formula, system, functional, remark, adsorption energy relative to the isolated gas-phase atom (positive = exothermic) [eV]
"isolated Pt adatom on clean, distorted cubic TaN(100)", unreacted with the surface, PBEsol, "the same calculation in r2SCAN+rVV10 missed its lab check; the program warned about an electronic state; a soft, vacancy-free slab, unlike the real crystal", 5.16
a single Ni adatom on bare α-Al2O3(0001), unreacted with the surface, PBEsol, the same calculation in r2SCAN+rVV10 missed its lab check, 1.98
single Ag atom adsorbed on the H-passivated Si(100)-2×1 surface with one H per dimer atom, unreacted with the surface, HSE06+D3(BJ)//r²SCAN+rVV10, the same calculation in r2SCAN+rVV10 missed its lab check, 1.08
a single Ir adatom on bare AlN(10-10), unreacted with the surface, HSE06+D3(BJ)//r²SCAN+rVV10, the same calculation in r2SCAN+rVV10 missed its lab check, 3.74
"single Rh adatom on chlorinated monoclinic HfO2(-111), with 2.3 terminal Cl and 6.9 bridging Cl per nm²", including any reaction with the surface, HSE06+D3(BJ)//r²SCAN+rVV10, "the same calculation in r2SCAN+rVV10 missed its lab check; may include a change of the surface itself; it reacts with the surface, and a lower structure may well be missing", 3.06
single Mn adatom on clean TiN(100), unreacted with the surface, RPBE, the same calculation in r2SCAN+rVV10 missed its lab check, 1.02
lone Ir ad-atom on Ta(110), unreacted with the surface, r²SCAN+rVV10, this method missed its lab check, 8.43
"single Mo adatom on 4H-SiC(0001), with one H on each top Si atom", including any reaction with the surface, r²SCAN+rVV10, "this method missed its lab check; it reacts with the surface, and a lower structure may well be missing", 1.29